Computed values

Si vacancy with 2 N in place of 2 C beside it near the interface of nitrided SiO2 on the polar faces of 4H-SiC, 3.2 Å deep on the 4H-SiC side of interface 1, nitrided SiO2/Si-face 4H-SiC(0001) by DFT (r2SCAN) (remark: one site in one model; the defect moves or rebonds away from this site; its rebonding leaves an atom further out short of a bond; not checked against measurements) -> passivation reaction energy (negative if exothermic) exchanging atoms with N2 molecules and graphite (Fermi level at mid-gap of 4H-SiC) -6.00 eV